Calculated properties

r2SCAN+rVV10 predicts that the band of the umbrella of CH3 bonded to N (2 modes per cell) at the reacting site before the step N-Hf(NH2)(NEtMe)2* + NH3 → N-Hf(NH2)2(NEtMe)* + HNEtMe (earlier: Hf(NEtMe)4 binds at N-H and loses NEtMe as HNEtMe, then NH3 replaces the grafted group's NEtMe with NH2, releasing HNEtMe) on β-Si₃N₄(0001) with 6.0 NH₂/nm² and 6.0 NH/nm² (1.5 nm² cell) (remark: such values missed their lab check in r2SCAN+rVV10) has a mean harmonic wavenumber weighted by IR intensity of 1433 cm-1.
ωB97M-V//ωB97X-D3(BJ) gives gaseous BMe(CH2SiMe3) (name: methyl(trimethylsilylmethyl)boron) (remark: not checked against measurements) an adiabatic electron affinity of 0.14 eV.
transition-state theory on ωB97M-V//r2SCAN+rVV10 predicts that the reaction O-H* + SbBr3 → O-SbBr2* + HBr (first ligand exchange) on hydroxylated α-cristobalite SiO₂(101) with 4.9 single silanols per nm² (1.63 nm² cell) (remark: r2SCAN+rVV10 missed its lab check on barriers; a higher saddle may lie on the way; the products lie above the transition state) has a log10 of the rate in s⁻¹ per unoccupied site for gas-phase reactant at 1 Torr crossing the barrier at 100 °C of -1.7, a log10 of the rate in s⁻¹ per unoccupied site for gas-phase reactant at 1 Torr crossing the barrier at 200 °C of -1.3, a log10 of the rate in s⁻¹ per unoccupied site for gas-phase reactant at 1 Torr crossing the barrier at 300 °C of -1.1, a log10 of the rate in s⁻¹ per unoccupied site for gas-phase reactant at 1 Torr crossing the barrier at 400 °C of -0.9, a log10 of the surface reaction rate constant in s⁻¹, starting from the adsorbed state, at 100 °C of 1.8 and a log10 of the surface reaction rate constant in s⁻¹, starting from the adsorbed state, at 200 °C of 4.1.
DFT-r2SCAN predicts that Cl diffusion along the coherent interface of Rh(111) with Ru(0001) (matched at 1:1 surface cells, rotated by 0°, Ru strained by -0.6% and -0.6%) (remark: this method missed its lab check; an idealized interface) has a Q = E_f + E_m along [1̄01] (E_f = 0 if no defect must form) of 2.65 eV, a Q = E_f + E_m along [12̄1] (E_f = 0 if no defect must form) of 2.65 eV, a change in diffusion activation energy from bulk to boundary (direction of lowest activation energy) of -0.08 eV and an activation energy in the easiest direction minus the bulk value, plus the segregation energy of -0.20 eV.
CCSD(T)//ωB97X-D3(BJ) gives the reaction of MoF₅ with N₂H₄ to form Mo(NH₂NH)F₄ and HF in the gas phase (remark: the same calculation in ωB97M-V missed its lab check on activation energies; its basis overbinds saddles with such heavy atoms, so the barrier is probably too low) an activation enthalpy at 298 K relative to the separated reactants on the doublet surface of -51.4 kJ mol⁻¹.
r2SCAN+rVV10 with HSE06 band edges predicts that lithium at an interstitial site in MgZnSe₂ (space group P4̄m2) (an ordered alloy) (remark: a lower state may be missing) has a highest stable charge state of 1 e and a lowest value of q among the stable charge states of 0.00 e.
RPBE//rev-vdW-DF2 predicts that the reaction Al(CH3CH(CH2)CH3)2(iPr-amd)* → Al(CH3CH(CH2)CH3)(iPr-amd)* + CH3CH(CH2)CH3* on Al/Cu-terminated θ-CuAl2(101) (iPr-amd: N,N'-diisopropylacetamidinate) has an E_TS relative to the gas-phase reactant of 1.72 eV.
r2SCAN ΔSCF on r2SCAN+rVV10 geometries gives an O atom (in C6H15O3Ti; bonded to C and Ti; one of 2 alike) of the adsorbed product of the step O-H* + Ti(OEt)4 → O-Ti(OEt)3* + EtOH on (001)-oriented anatase TiO₂ after surface hydroxylation (4.7 × 10¹⁴ terminal OH groups/cm²) (coverage 0.78 per nm²) (remark: not checked against measurements; the real surface's full reconstruction is left out; the product may have lower forms) a core-level O 1s binding-energy shift (relative to O bonded to C and Ti in gaseous Ti(OEt)4) of 0.21 eV, an initial-state part of the O 1s shift (relative to O bonded to C and Ti in gaseous Ti(OEt)4) of 1.42 eV and a final-state (screening) part of the O 1s shift (relative to O bonded to C and Ti in gaseous Ti(OEt)4) of -1.21 eV.
DFT-r2SCAN predicts that a germanium-on-aluminum substitution in Ta₂AlC (space group P6₃/mmc) has a Ge site moment, m(Ge) of 0 μ_B, an Ω_rel of -1.2 Å³, a minimum Ge-Ta distance of 2.81 angstrom and a minimum Ge-Al distance of 3.14 angstrom.
DFT-r2SCAN gives dissolved Pd in ZrC (space group Fm-3m) (rich limits set by the pure elements or spontaneous vacancies, ignoring other compounds) (remark: this method missed its lab check) an activation energy for C-vacancy-mediated diffusion at equilibrium under Zr-rich conditions, referenced to the most stable site of 3.09 eV and a Q (V_C mechanism, equilibrium, C-rich, from the most stable site) of 4.25 eV.
r2SCAN+rVV10 gives 4H-SiC(000-1), with one H on each top C atom, after replacing 6.1 H per nm² by Cl (0.98 nm² cell) (remark: from a provisional projection; on the hexagonally stacked one of this polytype's two terraces) a pre-modification mean ICOHP of the back bonds to Si that survive, at surface C that becomes bonded to 1 added Cl of -7.27 eV and a mean ICOHP per intact C–Si back bond in the modified surface, surface C carrying 1 added Cl of -7.18 eV.
DFT-r2SCAN gives an In atom (bonded to 5 O; to 6 O without the defect; 2.43 Å from the defect) at an O vacancy with one H 2.5 Å away (charge -1; as H on metal; the missing O was bonded to 4 In; the metals nearest to the vacant site are In at 1.6 Å, In at 1.9 Å, In at 2.4 Å, In at 2.6 Å and Zn at 3.6 Å) in amorphous In-Zn mixed oxide with a molar In-to-Zn ratio of 2:1 (remark: not checked against measurements; a learned potential made the glass; it may ionize in a larger cell; metals trap two of the electrons, and in HSE06 such forms are almost never as stable as charge +1; without the cell's charged background, about 0.2 eV higher per unit of positive charge; with the core hole its sign may differ) an initial-state contribution to the In 1s binding energy shift from the average over In atoms in the defect-free film of 0.14 eV and an initial-state ΔBE(In 1s) vs. the same atom without the defect of 0.30 eV.
LAK with a full core hole on r2SCAN geometries gives an O atom (neighbours Ga at 1.86 Å (which has 4 O), Ga at 1.88 Å (4 O), Zn at 2.02 Å (4 O); 3.78 Å from the defect) at an O vacancy (charge 0; the missing O was bonded to 1 Ga and 2 Zn; nearest metals Zn at 1.4 Å, Ga at 1.5 Å, Zn at 2.2 Å, Ga at 3.2 Å and Ga at 3.5 Å) in amorphous Ga-Zn mixed oxide with a molar Ga-to-Zn ratio of 1:2 (remark: such values missed their lab check; a learned potential made the glass) an E_onset(with defect) − E_onset(without defect) for the same atom's O K-edge absorption of -0.10 eV and an O K-edge XAS spectral centroid relative to that of the same atom in the absence of the defect of 0.09 eV.
DFT-r2SCAN predicts that the complex formed by a titanium-on-hafnium substitution and the oxygen vacancy in monoclinic HfO₂ (space group P2₁/c) (on the O site with 3 Hf neighbours at a mean 2.08 Å, net spin 0 μB at charge +2 and 1 μB at charge +1) has a mass-weighted structural difference ΔQ = (Σ m_i ΔR_i²)^½ between charge states +2 and +1 of 1.87 amu^½ Å and a largest shift in atomic position between the relaxed +2 and +1 charge states of 0.12 angstrom.
PBE0-D3(BJ)/SMD//B3LYP-D4 gives the aqueous cleavage of the Si-Si bond of SiH(OSiH3)(SiH3)-SiH3 (a cluster model of silicon's native oxide) by F⁻ with NH4⁺ (3 further explicit waters, etchant at 1 mol/L, its parts already together, associative path) (remark: this method missed its lab check; no saddle was found, so a constrained structure stands in for it) a relative Gibbs energy of TS1 (Si-F formation, 25 °C, separated reactants taken as zero) of 46.0 kJ mol⁻¹ and a free energy of the second transition state (Si–Si bond breaking) with respect to the isolated reactants at 25 °C of 81.7 kJ mol⁻¹.
DFT-PBEsol gives Si self-diffusion along the Σ11 (113)[1-10] symmetric tilt grain boundary in diamond-cubic Si (charge 0) (remark: not checked against measurements) an E_m(Si_i) along [11̄0], self-interstitial of 0.34 eV and an E_m(Si_i) along [332̄], self-interstitial of 0.51 eV.